DFT results

triclinic Cu3O2(O2) (P-1) was studied in HSE06, where its magnetic moment per atom equals 0.00 μB/atom.
Within r2SCAN+rVV10, monoclinic Te2S4 (C2/m) is found to have a magnetic moment per atom of 0.00 μB/atom.
Within HSE06, orthorhombic nickel(III) oxide (Fdd2) is found to have a magnetic moment per atom of 0.40 μB/atom.
Within r2SCAN+rVV10, monoclinic AgSbO2(OH)2 (P21/c) is found to have a magnetic moment per atom of 0.00 μB/atom.
orthorhombic Hf2TaC (C2221) was studied in r²SCAN, where its magnetic moment per atom equals 0.00 μB/atom.
Within r²SCAN, monoclinic InW2N5 (P2/m) is found to have a magnetic moment per atom of 0.00 μB/atom.
Within r2SCAN+rVV10, tetragonal ZnMnSn2N4 (I-4) is found to have a magnetic moment per atom of 0.00 μB/atom.
trigonal Cr2CuAs2 (P3m1) was studied in r2SCAN+rVV10, where its magnetic moment per atom equals 1.40 μB/atom.
Within r2SCAN+rVV10, trigonal tellurium is found to have a magnetic moment per atom of 0.00 μB/atom.
tetragonal Li4Ga3AlGe4 (P-4m2) was studied in r²SCAN, where its magnetic moment per atom equals 0.00 μB/atom.
Within r²SCAN, monoclinic La5YGe4 (C2/m) (remark: the magnetic order is undecided) is found to have a magnetic moment per atom of 0.00 μB/atom.
MnFeIn2O6 (Pnma) was studied in r2SCAN+U+rVV10, where its magnetic moment per atom equals 0.00 μB/atom.
Within HSE06+D3, orthorhombic HfMoO5 (Pnma) is found to have a magnetic moment per atom of 0.00 μB/atom.
Within r²SCAN, tetragonal SrMn2Co2Ge3 (P4mm) (remark: the magnetic order is undecided) is found to have a magnetic moment per atom of 0.00 μB/atom.
Within r2SCAN+rVV10, hexagonal Mo3CoP4 (P63/mmc) is found to have a magnetic moment per atom of 0.00 μB/atom.
rhombohedral bismuth selenide (R-3m) was studied in rev-vdW-DF2, where its magnetic moment per atom equals 0.00 μB/atom.
CuZn2O3 (Cc) was studied in r²SCAN (remark: the magnetic order is undecided), where its magnetic moment per atom equals 0.17 μB/atom.
Mo3Ge2 (I4/mcm) was studied in r²SCAN, where its magnetic moment per atom equals 0.00 μB/atom.
NaCl-type calcium selenide was studied in r²SCAN, where its magnetic moment per atom equals 0.00 μB/atom.
Within r²SCAN, triclinic TlRuO4 (P1) (remark: the magnetic order is undecided) is found to have a magnetic moment per atom of 0.07 μB/atom.
monoclinic MnFeSe2I (C2/m) was studied in r2SCAN+rVV10, where its magnetic moment per atom equals 0.00 μB/atom.
Ta2VN4 (I-4m2) was studied in r²SCAN (remark: the magnetic order is undecided), where its magnetic moment per atom equals 0.19 μB/atom.
Within r²SCAN, monoclinic CaRu2O5 (C2/c) is found to have a magnetic moment per atom of 0.00 μB/atom.
Within r²SCAN, YWN3 (R3c) is found to have a magnetic moment per atom of 0.00 μB/atom.
Within r²SCAN, Ni2TaSi (Pnma) is found to have a magnetic moment per atom of 0.00 μB/atom.
Within r²SCAN, orthorhombic Sr2YAlO5 (Pbcm) is found to have a magnetic moment per atom of 0.00 μB/atom.
MnTcO3 (R3c) was studied in r²SCAN, where its magnetic moment per atom equals 0.00 μB/atom.
TiB4 (Immm) was studied in r²SCAN, where its magnetic moment per atom equals 0.00 μB/atom.
cubic Li6Ta3Cl13 (Fm-3m) was studied in r²SCAN, where its magnetic moment per atom equals 0.00 μB/atom.
Within r2SCAN+rVV10, CuSn3As5 (P1) is found to have a magnetic moment per atom of 0.00 μB/atom.
monoclinic PtN2O7 (Pc) was studied in r2SCAN+rVV10, where its magnetic moment per atom equals 0.00 μB/atom.
orthorhombic Ag3SbO3 (Cmc21) was studied in r2SCAN+rVV10, where its magnetic moment per atom equals 0.00 μB/atom.